DFT results

| crystal | space group | case | theory | remark | result |
|---|---|---|---|---|---|
| LiAgCl4 | C2/c | - | r²SCAN+rVV10 | - | lattice thermal conductivity along the a axis at room temperature from the Boltzmann transport equation with r2SCAN 0.80 W m⁻¹ K⁻¹; κ_lat,b (300 K, BTE, r2SCAN) 1.35 W m⁻¹ K⁻¹; phonon thermal conductivity along the c axis at room temperature from r2SCAN Boltzmann transport calculations 1.50 W m⁻¹ K⁻¹; phonon mean free path at 50% cumulative lattice thermal conductivity at room temperature (BTE, r2SCAN) 6.7 nm; directionally averaged lattice thermal conductivity κl at room temperature for a monoisotopic composition (Peierls–Boltzmann equation, r2SCAN) 1.15 W m⁻¹ K⁻¹; relative weight of four-phonon processes in the scattering of heat-conducting phonons at room temperature (r2SCAN Boltzmann transport) 13.0 % |
| Na2PdS2 | Cmc21 | - | HSE06, on the structure from r²SCAN+rVV10 | - | HSE06 electronic dielectric constant 5.63 |
| AcHg6 | P4/mmm | - | Meep, on r²SCAN | - | extinction ratio of the wire grid at 193 nm 4.7 dB; TM transmittance of the wire-grid polarizer at 193 nm 18 % |
| HgIn4Te3 | C2/m | (001) surface | r2SCAN | - | surface energy σ 0.24 J m⁻² |
| HfCuGeAs | P4/nmm | gap: HSE06, wavelength: 365, period: 100, width: 30, height: 150 | an index that was given by hand | with an index that was given by hand | extinction ratio of the wire grid at 365 nm 33.0 dB; TM transmittance of the wire-grid polarizer at 365 nm 66 %; Re(ñ) of the film at 365 nm 2.69; k_film(365 nm) 2.87 |
| double perovskite strontium nickel molybdate | I4/m | - | r²SCAN+U | - | lowest zone-center optical phonon frequency 35 cm-1 |
| B20 RuGe | - | - | r²SCAN0 | - | net magnetic moment μ 0.00 μB/atom |
| ScNiAl2 | Cmcm | (041) face, non-spin-polarized | r2SCAN | - | surface energy σ 1.75 J m⁻² |